{"compound": "GaPt₂SiZn₄", "space_group": "P6̄", "method": "DFT (r2SCAN)", "calculated density [g cm⁻³]": 10.15, "nearest-neighbor distance averaged over all atoms [Å]": 2.510, "a [Å]": 7.268, "c lattice constant [Å]": 8.038}
{"compound": "Ce2Ru2Al2C", "space_group": "C2/m", "method": "DFT (PBEsol)", "calculated density [g cm⁻³]": 7.137, "nearest-neighbor distance averaged over all atoms [Å]": 2.274, "a [Å]": 10.77, "lattice parameter b [Å]": 4.240, "c lattice constant [Å]": 7.089, "interaxial angle β in the conventional cell [deg]": 128.0}
{"compound": "cesium hexafluorotantalate(V)", "space_group": "R3̄", "method": "DFT (PBEsol)", "calculated density [g cm⁻³]": 3.425, "nearest-neighbor distance averaged over all atoms [Å]": 2.046, "a [Å]": 6.462, "average nearest-neighbor distance at the 6-coordinate Cs site [Å]": 2.972}
{"compound": "BIn₂N₅Sc₂", "space_group": "R3m", "method": "DFT (r2SCAN)", "calculated density [g cm⁻³]": 6.173, "nearest-neighbor distance averaged over all atoms [Å]": 2.182, "a [Å]": 3.137, "c lattice constant [Å]": 37.92, "average nearest-neighbor distance at the 6-coordinate B site [Å]": 2.042}
{"compound": "Hg4SnSe5", "space_group": "R-3m", "method": "DFT (r2SCAN)", "calculated density [g cm⁻³]": 8.977, "nearest-neighbor distance averaged over all atoms [Å]": 2.839, "a [Å]": 4.108, "c lattice constant [Å]": 49.98, "average nearest-neighbor distance at the 6-coordinate Hg site [Å]": 2.906}
{"compound": "Ir₂MgSi₂", "space_group": "Pmmn", "method": "DFT (r2SCAN)", "calculated density [g cm⁻³]": 10.07, "nearest-neighbor distance averaged over all atoms [Å]": 2.436, "a [Å]": 3.855, "lattice parameter b [Å]": 4.231, "c lattice constant [Å]": 9.400, "mean first-shell distance at the Si site [Å]": 2.704}
{"compound": "S₆SnW₂", "space_group": "P3m1", "method": "r²SCAN+D3(BJ)", "calculated density [g cm⁻³]": 6.468, "nearest-neighbor distance averaged over all atoms [Å]": 2.462, "a [Å]": 3.302, "c lattice constant [Å]": 18.45, "average nearest-neighbor distance at the 6-coordinate W site [Å]": 2.437}
{"compound": "ordered Rb₀.₅Li₁.₅S", "space_group": "C2/m", "method": "DFT (r2SCAN)", "calculated density [g cm⁻³]": 2.289, "nearest-neighbor distance averaged over all atoms [Å]": 2.512, "a [Å]": 15.98, "lattice parameter b [Å]": 4.148, "c lattice constant [Å]": 8.179, "interaxial angle β in the conventional cell [deg]": 114.2}
{"compound": "Ba3Mg2Cu2As4", "space_group": "P-3m1", "method": "DFT (r2SCAN)", "calculated density [g cm⁻³]": 5.170, "nearest-neighbor distance averaged over all atoms [Å]": 2.812, "a [Å]": 4.405, "c lattice constant [Å]": 16.96, "mean first-shell distance at the Ba site [Å]": 3.401}
{"compound": "Ca2LiGe3Al4", "space_group": "P-4m2", "method": "DFT (r2SCAN)", "calculated density [g cm⁻³]": 3.438, "nearest-neighbor distance averaged over all atoms [Å]": 2.724, "a [Å]": 4.157, "c lattice constant [Å]": 11.54, "mean first-shell distance at the Ge site [Å]": 2.615}
{"compound": "Fe₈Mn₃Ni₃Pt₂", "space_group": "Amm2", "method": "DFT (PBEsol)", "remark": "doubtful", "calculated density [g cm⁻³]": 10.60, "nearest-neighbor distance averaged over all atoms [Å]": 2.471, "a [Å]": 2.541, "lattice parameter b [Å]": 5.003, "c lattice constant [Å]": 29.04, "average nearest-neighbor distance at the 12-coordinate Mn site [Å]": 2.532}
{"compound": "CaMnP₂W", "space_group": "I4̄m2", "method": "DFT (PBEsol)", "calculated density [g cm⁻³]": 7.001, "nearest-neighbor distance averaged over all atoms [Å]": 2.509, "a [Å]": 3.922, "c lattice constant [Å]": 10.51, "average nearest-neighbor distance at the 4-coordinate W site [Å]": 2.371}
{"compound": "AuLa", "space_group": "P6₃/mmc", "method": "DFT (r2SCAN)", "calculated density [g cm⁻³]": 9.177, "nearest-neighbor distance averaged over all atoms [Å]": 3.121, "a [Å]": 4.407, "c lattice constant [Å]": 7.227, "average nearest-neighbor distance at the 8-coordinate Au site [Å]": 3.244}
{"compound": "Al₅Co₄Mo", "space_group": "P4/mmm", "method": "DFT (r2SCAN)", "calculated density [g cm⁻³]": 6.462, "nearest-neighbor distance averaged over all atoms [Å]": 2.466, "a [Å]": 2.818, "c lattice constant [Å]": 15.10, "average nearest-neighbor distance at the 12-coordinate Mo site [Å]": 2.783}
{"compound": "In₂SSn", "space_group": "Pmn2₁", "method": "DFT (r2SCAN)", "calculated density [g cm⁻³]": 5.081, "nearest-neighbor distance averaged over all atoms [Å]": 2.668, "a [Å]": 4.649, "lattice parameter b [Å]": 8.866, "c lattice constant [Å]": 6.033, "average nearest-neighbor distance at the 4-coordinate S site [Å]": 2.684}
{"compound": "CoTaTi₂", "space_group": "I4/mmm", "method": "DFT (PBEsol)", "calculated density [g cm⁻³]": 9.389, "nearest-neighbor distance averaged over all atoms [Å]": 2.638, "a [Å]": 4.262, "c lattice constant [Å]": 13.07, "average nearest-neighbor distance at the 8-coordinate Co site [Å]": 2.594}